Q: What does GAM give for Al2Pt2Co3Ti3 in C2/m?
A: The calculated band-gap energy is 0.00 eV.

Q: What does evGW@r2SCAN give for TaCuAgLiTe4 in P222?
A: The calculated band-gap energy is 2.13 eV.

Q: What does PBE0 give for Cd6Zn4SeSTe8 in P1?
A: The calculated band-gap energy is 2.29 eV.

Q: What does HSE06 give for a (110)-oriented Al2NiTi surface in P4/mmm (4.0 Å thick layer)?
A: The calculated band-gap energy is 0.00 eV.